With r2SCAN+D3(BJ), we obtain for ordered In<sub>0.125</sub>Ga<sub>0.875</sub> in I4/mmm (remark: doubtful: the cell and its end members may not have kept one structure) an alloy formation energy referenced to the I4/mmm phases of indium and gallium of 30.90 meV/atom.